First-principles data

the gas-phase reaction LaCp2(SH) → LaCp2 + SH was studied in PBE0-D3(BJ), where its La-S bond length to the leaving ligand in the reactant equals 2.733 Å, its total Wiberg-Mayer bond order to the dissociating ligand equals 0.97, its inverse compliance constant of the breaking bond equals 115 N/m, its q_Bader(LG), reactant (LG = leaving group) equals -0.69 e and its electronic dissociation energy with fragments kept at their geometries in the reactant equals 398 kJ/mol.